orthorhombic zinc monoantimonide, (010) slab, 11.7 Å film by HSE06@PBE → computed direct band gap 1.114 eV
lead selenide (PbSe), thin film exposing the (110) face, about 13 Å thick by DFT-LDA → computed direct band gap 0.789 eV